Simulation summary

crystal & space group & system & method & lowest zone-center optical phonon frequency (negative if imaginary) [cm-1] \\
\hline
PbSnSe2 & P4/mmm & -0.8% biaxial strain in the (001) plane & r2SCAN & -71.52 \\